Calculations on gaseous Sc(OH)3⁺ (doublet, cation of: trihydroxoscandium) with ωB97X-D3(BJ) yield a shortest Sc–O bond length (central atom to ligand) of 1.800 Å, a longest Sc(center)–O(ligand) distance of 1.942 Å, a smallest O–Sc–O valence angle of 71 ° and a maximum O–Sc–O valence angle of 125 °.
Calculations on gaseous [Sc(OEt)3]2 with PBE0-D3(BJ) yield a shortest centre–ligand Sc–O bond length of 1.870 Å, an upper end of the range of central Sc to ligand O distances of 2.079 Å, a partial charge on the central Sc from IAO population analysis of 1.38 e, a q_Bader(Sc), central atom of 2.11 e and a central atom–central atom distance of 3.194 Å.